Simulation summary

RPBE//rev-vdW-DF2 predicts that the reaction 5 Al(C2H5)3(g) + TaF5(g) → Ta(s) + 5 Al(C2H5)2F(g) + 5/2 C2H4(g) + 5/2 C2H6(g) (remark: this method missed its lab check, putting depositions too far uphill) has a reaction energy (electronic) of -1.74 eV, a free energy change of the reaction at 200 °C, 1 bar of each gas of -4.54 eV, a free energy change of the reaction at 300 °C, 1 bar of each gas of -5.11 eV and a free energy change of the reaction at 400 °C, 1 bar of each gas of -5.66 eV.
r²SCAN molecular dynamics gives a primary N recoil in trisilicon tetranitride (one simulation in a 182-atom β-Si3N4 cell at 0 K, 24.8 eV transferred to an atom outside the threefold axes with 3 bonds to Si, momentum directed along [0.21 -0.78 0.57 1], 27° from the direction of a bonded neighbour, Si atom at forward distance 1.5 Å and lateral offset 0.8 Å) a PKA displacement at t = 2.49 fs of 0.45 Å, a PKA displacement at t = 3.91 fs of 0.66 Å, a PKA displacement at t = 5.73 fs of 0.85 Å, a PKA displacement at t = 7.79 fs of 1.00 Å, a PKA displacement at t = 11.76 fs of 1.28 Å and a PKA displacement at t = 17.49 fs of 1.66 Å.
LDA on r²SCAN+rVV10 geometries predicts that Y_Hf–V_O complex at the 180° (010) domain wall in orthorhombic Pca2_1 Hf0.5Zr0.5O2 (DW with tetragonal motif retained and polar layers lined up, [001] layered cation order, net defect charge +1 e, frac. coords (0, 0, 0) and (0.25, -0.25, 0.25) in the nonpolar parent, O site (CN 3), 53 Å² of DW per defect) (remark: not checked against measurements; the wall slides freely from some places; the wall is held partway through a step, so it depends on the defects' spacing; uncorrected for its images' field, which can attract the wall) has a defect binding energy at the domain wall, where positive values favor binding of 0.559 eV.
HSE06 on r²SCAN+rVV10 geometries predicts that the antipolar Pbca phase of Hf0.5Zr0.5O2 with Sc substituted on 6.25% of the cation sites and 1.56% of the O sites vacant for charge compensation (-2% biaxial strain relative to the polar phase's (111) plane, lowest-energy orientation for this phase, one Hf15Zr15Sc2O63 SQS cell) (remark: not checked against measurements) has an E_HOMO − E_HOMO(polar Pca2_1 film), anion-aligned of -0.09 eV and a CBM position referenced to the CBM of the polar Pca21 film, using anion alignment of -0.05 eV.
optB88-vdW//rev-vdW-DF2 gives the reaction ScCl* → Sc* + Cl* on Al/Sc-terminated Al3Sc(111) precovered with 12.1 N per nm² (slab cell with a surface area of 1.16 nm²) (remark: this method puts whole depositions too far uphill; the surface itself rearranges; the layer rearranges into a higher form than its reference, and a lower one may exist; the layer rearranges into a lower form than its reference; the layer has a lower arrangement that the search missed; may include a further rebuilding of the surface) a reaction energy E_rxn, non-interacting separate adsorbates of 0.50 eV.
r²SCAN predicts that Cu migration by the interstitial mechanism in rutile SnO2 [P42/mnm] (path: the lowest for long-range travel along one line, charge +2) (remark: not checked against measurements) has a migration barrier of 0.32 eV and a pressure derivative of the migration barrier, dE_m/dP of 0.8 Å³.
B2GP-PLYP-D3(BJ)//ωB97X-D3(BJ) gives the gas-phase dissociation LaCl2(NHMe) → LaCl(NHMe) + Cl (remark: not checked against measurements) a bond dissociation energy D_0 of 5.36 eV.
harmonic transition-state theory on RPBE//rev-vdW-DF2 gives the H2O* + Cl* → HCl* + OH* step on the (110) surface of CoAl with mixed Al/Co termination a log10 of the site-normalized forward rate constant in s⁻¹ at unit coverages, 200 °C of 1.5, a log10 of the site-normalized forward rate constant in s⁻¹ at unit coverages, 300 °C of 3.5, a log10 of the site-normalized forward rate constant in s⁻¹ at unit coverages, 400 °C of 4.8 and a log10 of the backward rate constant in site⁻¹ s⁻¹ at 300 °C and unit coverages of 9.6.
LAK on r²SCAN geometries gives an In atom (bonded to 5 O at 2.08 to 2.26 Å) in a-InGaZnO4 (cooling rate 270 K/ps) (quenched structure 4, no defects) (remark: such values missed their lab check, which had only other elements; a learned potential made the glass) a ¹¹⁵In quadrupolar coupling constant C_Q of -182 MHz.
PBE0-D3(BJ)//ωB97X-D3(BJ) predicts that the homogeneous gas reaction in which NbF5 and SiH2Cl2 swap ligands to yield NbClF4 and SiH2ClF (remark: not checked against measurements) has an enthalpy change of the reaction at 298 K of -13.4 kJ/mol.
r²SCAN predicts that a Ga atom (bonded to 5 O; 3.02 Å from the defect) at interstitial H (charge -1; as H on metal; nearest metals In at 1.8 Å, In at 1.9 Å, Ga at 2.8 Å, Ga at 3.0 Å and Ga at 3.7 Å) in amorphous In-Ga-O with In:Ga = 3:1 (remark: such values missed their lab check; a learned potential made the glass; usually not the lowest form at this charge) has a nuclear quadrupole coupling constant C_Q of ⁷¹Ga of 10.9 MHz and a quadrupolar asymmetry parameter ηQ of 0.87.
HSE06 (relaxed in HSE06) predicts that amorphous indium zinc oxide (1:1 In:Zn) with one O replaced by N (O site whose first shell was In at 2.08, 2.09, 2.26 and 2.33 Å, electron chemical potential at the CBM, atomic chemical potentials set by ½N2 and ½O2) (remark: a learned potential made the glass; not checked against measurements, and a related check on crystals missed; one site in one model) has a ΔEf (charge 0) of 5.17 eV.
HSE06 (partly with r²SCAN force constants) + T-matrix and Boltzmann transport gives an As substitutional on Zn in wurtzite zinc monoxide (charge state +3, free-carrier scattering neglected, defect concentration 1 × 10²⁰ cm⁻³, T = 300 K, RTA) (remark: the same calculation in r2SCAN missed its lab check on dopants that give free carriers; the defect's scattering is probably a little low) a cut-off frequency below which phonon modes account for 50% of the lattice heat conduction of 1.5 THz and a phonon mean free path (MFP) at which cumulative κ reaches 50% of the total of 240 nm.
r²SCAN predicts that a Zn atom (bonded to 4 O; 2.50 Å from the defect) at interstitial H (charge -1; as a hydroxyl; nearest metals Zn at 2.5 Å, Zn at 2.6 Å, Zn at 2.7 Å, Zn at 3.0 Å and Zn at 3.0 Å) in amorphous Ga-Zn-O with Ga:Zn = 1:5 (remark: such values missed their lab check; a learned potential made the glass; it may ionize in a larger cell; metals trap two of the electrons, and in HSE06 such forms are almost never as stable as charge +1; the sign means little, as η is near 1) has a ⁶⁷Zn NQCC (C_Q) of -31.4 MHz and a quadrupolar asymmetry parameter ηQ of 0.90.
ωB97X-D3(BJ) predicts that gaseous NbMe2 (name: dimethylniobium) has a Nb–C distance (center to ligand) of 2.153 Å and an angle subtended at Nb by two C atoms of 128 deg.
r²SCAN-D4//ωB97X-D3(BJ) gives the gas-phase dissociative electron attachment e⁻ + nBuSH → CH3CH2CH2CHSH⁻ + H (parent molecule: 1-butanethiol) (remark: not checked against measurements) a thermochemical threshold at 0 K of 3.23 eV.
r²SCAN gives an O atom (bonded to 1 In, 1 Ga and 1 Zn; 3.27 Å from the defect) at interstitial H (charge -1; as a hydroxyl; nearest metals Ga at 2.4 Å, Zn at 2.7 Å, Ga at 2.8 Å, Zn at 2.8 Å and Zn at 3.0 Å) in amorphous phase of In-Ga-Zn-O with 3:1:1 cation stoichiometry (remark: not checked against measurements; a learned potential made the glass; it may ionize in a larger cell; metals trap two of the electrons, and in HSE06 such forms are almost never as stable as charge +1; includes a lasting rearrangement of the glass; without the cell's charged background, about 0.2 eV higher per unit of positive charge; with the core hole its sign may differ) an initial-state ΔBE(O 1s) vs. the O mean in the defect-free film of 0.06 eV and an initial-state O 1s core-level binding energy shift relative to the same atom in the defect-free structure of 0.08 eV.
scalar-relativistic LDA predicts that a single gas-phase pair of neutral In and I atoms (pair energy minus the sum of the isolated-atom energies, lowest state found) (remark: not checked against measurements) has an interaction energy at a separation of 1.4 Å of 52.13 eV, an interaction energy at a separation of 1.5 Å of 34.25 eV, an interaction energy at a separation of 1.6 Å of 22.13 eV, an interaction energy at a separation of 1.8 Å of 7.954 eV, an interaction energy at a separation of 2 Å of 1.066 eV and an interaction energy at a separation of 2.2 Å of -2.220 eV.
GGA-PBEsol predicts that rutile TiO2 with 1 Ti replaced by Ba and 2 by Ta in a supercell of 8 formula units (lowest-energy configuration found, relaxed to zero stress, space group Cm, parent rutile axes with a ≤ b) (remark: not checked against measurements; the rutile cell is probably only metastable; the rutile cell is partly reconstructed) has a unit-cell dimension a of 5.286 Å, a cell parameter along the b axis of 5.286 Å, a lattice constant c of 3.068 Å, a V/f.u. of 41.25 Å³ and a maximum absolute deviation of the lattice angles α, β, γ from 90° of 15.6 deg.
ωB97M-V/SMD//B3LYP-D4 gives the Si–Si cleavage step in silicon wet etching by aqueous HF/acetic acid (cluster model SiH(SiH3)2-SiH3) (3 additional explicit water molecules, 1 M preassociated etchant, associative pathway) (remark: this method missed its lab check; the change with temperature is unreliable) a maximum Gibbs energy rise from the reactants or any minimum to a later transition state at 80 °C of 134.3 kJ/mol and a log10(k_Eyring/s⁻¹) per bond at 80 °C with 1 mol/L pre-associated etchant of -7.0.
r²SCAN gives the bcc Mo(110) / FeB-type HfSi(010) junction (lower crystal first, 10:2 ratio of surface cells, max. strain 2.8%, 4° between close-packed directions of adjacent crystals) (remark: an idealized interface; a lower structure may exist) an interlayer spacing between the lower Mo and the upper HfSi of 2.23 Å, a smallest Mo–Si spacing between the lower Mo and the upper HfSi of 2.46 Å and a smallest Mo–Hf spacing between the lower Mo and the upper HfSi of 2.82 Å.
harmonic transition-state theory on RPBE//rev-vdW-DF2 predicts that the W(C2H4)Br4* fragmentation step giving WBr4* + C2H4* on an W(110) slab (remark: only an estimate, as no saddle converged; a reactant or product has no intact minimum) has a log10 of the backward rate constant in site⁻¹ s⁻¹ at 300 °C and unit coverages of 4.0.
harmonic transition-state theory on r²SCAN+rVV10//rev-vdW-DF2 predicts that the reaction Ta(NH)F* → Ta(NH)* + F* on N-terminated ε-TaN(10-11) (remark: the same calculation in rev-vdW-DF2 missed its lab check on barriers) has a 200 °C forward rate constant, log10(k/s⁻¹) of 1.2, a 300 °C forward rate constant, log10(k/s⁻¹) of 3.1, a 400 °C forward rate constant, log10(k/s⁻¹) of 4.5 and a log10 of the backward rate constant in site⁻¹ s⁻¹ at 300 °C and unit coverages of 6.8.
r²SCAN+rVV10 predicts that a free-standing (101) film of 8 cation layers cut from polar orthorhombic (Pca21) HfO2 (polar axis c, with 2 H2O taken up on each face and 1 × (H⁺ taken off on the positive face and H⁺ added on the negative face) per 36 Å² cell) (remark: not checked against measurements) has a surface formation energy (mean of both faces, relative to the crystal and free H2O at 0 K) of 0.37 J m⁻², an energy with respect to the bulk monoclinic (P21/c) phase and isolated H2O at 0 K of 148.6 meV per cation, a ΔE_bulk of the parent phase relative to the m-phase (P21/c) of 44.8 meV per cation and an energy change per cell on H2O uptake, relative to the bare film (negative if favourable) of -9.105 eV.